{"compound": "film of a-Tm₀.₈Si₀.₂O₁.₃₇N₀.₁₅ on 4H-SiC", "method": "dielectric-dependent PBE0", "remark": "a learned potential made the glass; 4f levels left out", "calculated band gap of the dielectric [eV]": 5.124}
{"compound": "film of a-AlTaO₄ on Ge₇Sn", "method": "dielectric-dependent PBE0", "remark": "a learned potential made the glass; this method failed its lab check", "calculated band gap of the dielectric [eV]": 6.361}
{"compound": "film of a-Si₀.₇Ta₀.₃O₂.₁₅ on GaN", "method": "dielectric-dependent PBE0", "remark": "a learned potential made the glass", "calculated band gap of the dielectric [eV]": 8.036}
{"compound": "amorphous Ga0.9Sr0.1O1.45 on 4H-SiC", "method": "dielectric-dependent PBE0", "remark": "a learned potential made the glass", "calculated band gap of the dielectric [eV]": 4.886}